DFT results

monoclinic K2Na2F5 in C2/m
functional: r2SCAN meta-GGA
number of electrons in occupied 3p states per K atom: 6.0
normalized first moment of the occupied K 3p projected density of states about the VBM: -9.75 eV
number of electrons in occupied 2p states per F atom: 5.7
normalized first moment of the occupied F 2p projected density of states about the VBM: -0.97 eV

triclinic Ba2LuAlSe5 in P-1
functional: r2SCAN+rVV10
number of electrons in occupied 5p states per Ba atom: 6.0
normalized first moment of the occupied Ba 5p projected density of states about the VBM: -12.33 eV
number of electrons in occupied 5d states per Lu atom: 1.8
number of electrons in occupied 4f states per Lu atom: 14
normalized first moment of the occupied Lu 4f projected density of states about the VBM: -4.27 eV
number of electrons in occupied 3p states per Al atom: 1.8

monoclinic Sc4Ni3 in C2/m
functional: r2SCAN meta-GGA
number of electrons in occupied 3d states per Sc atom: 1.9
DOS-weighted average of E − EF over occupied Sc 3d states: -1.78 eV
number of electrons in occupied 3d states per Ni atom: 8.9
DOS-weighted average of E − EF over occupied Ni 3d states: -2.20 eV

orthorhombic PtGa in Pnma
functional: r2SCAN meta-GGA
number of electrons in occupied 5d states per Pt atom: 9.0
DOS-weighted average of E − EF over occupied Pt 5d states: -3.66 eV
number of electrons in occupied 4s states per Ga atom: 1.2
DOS-weighted average of E − EF over occupied Ga 4s states: -6.77 eV
number of electrons in occupied 4p states per Ga atom: 2.0
DOS-weighted average of E − EF over occupied Ga 4p states: -4.09 eV

VCu5Al2 in P4/mmm
functional: r2SCAN meta-GGA
number of electrons in occupied 3d states per V atom: 4.0
DOS-weighted average of E − EF over occupied V 3d states: -1.79 eV
number of electrons in occupied 3d states per Cu atom: 9.7
DOS-weighted average of E − EF over occupied Cu 3d states: -3.59 eV
number of electrons in occupied 3p states per Al atom: 2.9
DOS-weighted average of E − EF over occupied Al 3p states: -3.75 eV

monoclinic K2SnF8 in C2/m
functional: r2SCAN meta-GGA
number of electrons in occupied 2p states per F atom: 5.5
normalized first moment of the occupied F 2p projected density of states about the VBM: -1.26 eV

Fe2GeP in P21/c
functional: r2SCAN meta-GGA
number of electrons in occupied 3p states per P atom: 3.5
DOS-weighted average of E − EF over occupied P 3p states: -5.08 eV

tetragonal LaY2Al in P4/mmm
functional: r2SCAN meta-GGA
number of electrons in occupied 5d states per La atom: 2.5
DOS-weighted average of E − EF over occupied La 5d states: -0.93 eV
number of electrons in occupied 4f states per La atom: 0.1
DOS-weighted average of E − EF over occupied La 4f states: -0.57 eV
number of electrons in occupied 4d states per Y atom: 2.0
DOS-weighted average of E − EF over occupied Y 4d states: -1.32 eV

K10Be4O9 in P-1
functional: r2SCAN meta-GGA
number of electrons in occupied 3p states per K atom: 5.9
normalized first moment of the occupied K 3p projected density of states about the VBM: -13.08 eV
number of electrons in occupied 2p states per O atom: 5.2
normalized first moment of the occupied O 2p projected density of states about the VBM: -1.37 eV

triclinic C22H40N6NiO2 in P-1
functional: r2SCAN+rVV10
number of electrons in occupied 2p states per N atom: 3.8
normalized first moment of the occupied N 2p projected density of states about the VBM: -5.21 eV
number of electrons in occupied 1s states per H atom: 0.7
normalized first moment of the occupied H 1s projected density of states about the VBM: -6.25 eV
number of electrons in occupied 3d states per Ni atom: 8.3
normalized first moment of the occupied Ni 3d projected density of states about the VBM: -1.83 eV

Rb5Te2I2 in Cmce
functional: r2SCAN+rVV10
number of electrons in occupied 5p states per I atom: 5.7
normalized first moment of the occupied I 5p projected density of states about the VBM: -2.89 eV

orthorhombic Sr3Sb2O in Cmcm
functional: r2SCAN+rVV10
number of electrons in occupied 5s states per Sb atom: 1.8
DOS-weighted average of E − EF over occupied Sb 5s states: -8.49 eV
number of electrons in occupied 5p states per Sb atom: 4.4
DOS-weighted average of E − EF over occupied Sb 5p states: -1.59 eV
number of electrons in occupied 2p states per O atom: 5.4
DOS-weighted average of E − EF over occupied O 2p states: -2.92 eV

Hf5Ge3B in P63/mcm
functional: r2SCAN meta-GGA
number of electrons in occupied 5d states per Hf atom: 3.1
DOS-weighted average of E − EF over occupied Hf 5d states: -2.39 eV
number of electrons in occupied 4s states per Ge atom: 1.3
DOS-weighted average of E − EF over occupied Ge 4s states: -9.13 eV
number of electrons in occupied 4p states per Ge atom: 3.0
DOS-weighted average of E − EF over occupied Ge 4p states: -3.08 eV

Sc2MnRh5B2 in P4/mbm
functional: r2SCAN meta-GGA
number of electrons in occupied 2p states per B atom: 2.5
DOS-weighted average of E − EF over occupied B 2p states: -4.42 eV

triclinic Y2CuGe4O12 in P-1
functional: r2SCAN+U
number of electrons in occupied 4d states per Y atom: 1.1
normalized first moment of the occupied Y 4d projected density of states about the VBM: -2.77 eV
number of electrons in occupied 3d states per Cu atom: 9.2
normalized first moment of the occupied Cu 3d projected density of states about the VBM: -3.00 eV
number of electrons in occupied 4s states per Ge atom: 0.5
normalized first moment of the occupied Ge 4s projected density of states about the VBM: -7.38 eV

monoclinic Ba3SrLa2Te6 in C2/m
functional: r2SCAN+rVV10
number of electrons in occupied 5p states per Ba atom: 6.0
DOS-weighted average of E − EF over occupied Ba 5p states: -14.67 eV
number of electrons in occupied 5d states per La atom: 2.1
number of electrons in occupied 4f states per La atom: 0.2
DOS-weighted average of E − EF over occupied La 4f states: -2.66 eV
number of electrons in occupied 5s states per Te atom: 1.8

orthorhombic Ag2CdBr2Cl2 in Pmn21
functional: r2SCAN+rVV10
number of electrons in occupied 4d states per Ag atom: 9.9
normalized first moment of the occupied Ag 4d projected density of states about the VBM: -2.18 eV
number of electrons in occupied 4d states per Cd atom: 10
normalized first moment of the occupied Cd 4d projected density of states about the VBM: -7.83 eV
number of electrons in occupied 4p states per Br atom: 5.6
normalized first moment of the occupied Br 4p projected density of states about the VBM: -2.33 eV

orthorhombic TiGeTe3 in Pnma
functional: r2SCAN+rVV10
number of electrons in occupied 3d states per Ti atom: 2.8
DOS-weighted average of E − EF over occupied Ti 3d states: -2.54 eV
number of electrons in occupied 4s states per Ge atom: 1.8
DOS-weighted average of E − EF over occupied Ge 4s states: -7.68 eV
number of electrons in occupied 4p states per Ge atom: 2.2
number of electrons in occupied 5s states per Te atom: 1.8

trigonal PbPtNpO6 in P-31c
functional: r2SCAN meta-GGA
number of electrons in occupied 6s states per Pb atom: 1.9
normalized first moment of the occupied Pb 6s projected density of states about the VBM: -5.44 eV
number of electrons in occupied 6p states per Pb atom: 0.8
normalized first moment of the occupied Pb 6p projected density of states about the VBM: -3.59 eV
number of electrons in occupied 5d states per Pt atom: 7.6
normalized first moment of the occupied Pt 5d projected density of states about the VBM: -3.92 eV

tetragonal FeCu5Ga2 in P4/mmm
functional: r2SCAN meta-GGA
number of electrons in occupied 3d states per Fe atom: 6.8
DOS-weighted average of E − EF over occupied Fe 3d states: -2.67 eV
number of electrons in occupied 3d states per Cu atom: 9.7
DOS-weighted average of E − EF over occupied Cu 3d states: -3.41 eV
number of electrons in occupied 4s states per Ga atom: 1.3
DOS-weighted average of E − EF over occupied Ga 4s states: -7.41 eV

tetragonal Tl2PdCl4 in P4/mmm
functional: r2SCAN+rVV10
number of electrons in occupied 6s states per Tl atom: 2.0
normalized first moment of the occupied Tl 6s projected density of states about the VBM: -3.59 eV
number of electrons in occupied 6p states per Tl atom: 0.7
number of electrons in occupied 4d states per Pd atom: 8.8
normalized first moment of the occupied Pd 4d projected density of states about the VBM: -2.19 eV
number of electrons in occupied 3p states per Cl atom: 5.4

orthorhombic TiCuAu4 in Pmmm
functional: r2SCAN meta-GGA
number of electrons in occupied 3d states per Ti atom: 2.9
DOS-weighted average of E − EF over occupied Ti 3d states: -2.14 eV
number of electrons in occupied 3d states per Cu atom: 9.8
DOS-weighted average of E − EF over occupied Cu 3d states: -2.32 eV
number of electrons in occupied 5d states per Au atom: 9.7
DOS-weighted average of E − EF over occupied Au 5d states: -4.81 eV

monoclinic Nb2Rh2Pd in C2/m
functional: r2SCAN meta-GGA
number of electrons in occupied 4d states per Nb atom: 4.1
DOS-weighted average of E − EF over occupied Nb 4d states: -2.61 eV
number of electrons in occupied 4d states per Rh atom: 8.2
DOS-weighted average of E − EF over occupied Rh 4d states: -2.90 eV
number of electrons in occupied 4d states per Pd atom: 9.2
DOS-weighted average of E − EF over occupied Pd 4d states: -3.67 eV

monoclinic C5H6OS2 in P21/c
functional: r2SCAN+rVV10
number of electrons in occupied 3p states per S atom: 3.9
normalized first moment of the occupied S 3p projected density of states about the VBM: -3.51 eV